At the DD-PBE0 on HSE06 geometries level, a Co_Si center in 3C-SiC (F-43m, no. 216) (3C polytype, charge -2, spin 3/2, about Td symmetry, nucleus: Co with 4 C at 2.02 Å, part of the defect and with the most spin) (remark: transition-metal guests' couplings missed their lab check; the orbital term is left out, and may be large) shows a ⁵⁹Co isotropic hyperfine parameter a of -74.6 MHz and an anisotropic ⁵⁹Co hyperfine parameter b (A∥ = a + 2b) of 0.00 MHz.

At the DD-PBE0 on HSE06 geometries level, Co on B's site in BN (F-43m) (charge -1, spin 3/2, about Td symmetry, nucleus: Co with 4 N at 1.82 Å, part of the defect and with the most spin) (remark: transition-metal guests' couplings missed their lab check; the orbital term is left out, and may be large) shows a ⁵⁹Co isotropic hyperfine parameter a of -94.3 MHz and an anisotropic ⁵⁹Co hyperfine parameter b (A∥ = a + 2b) of 0.00 MHz.